| Compound | Space group | System | Method | Remark | Result |
|---|---|---|---|---|---|
| Al3CuNd | I4mm, tetragonal | - | r2SCAN | - | DOS near EF (about ±0.2 eV) 0.501 states/eV per atom; spin polarization near EF 38.17 %; maximum local spin moment 2.800 μ_B |
| In2Au5Sb2(0001) surface | P-3m1, trigonal | 13.6 Å film | PBEsol | doubtful | DOS near EF (about ±0.2 eV) 0.437 states/eV per atom |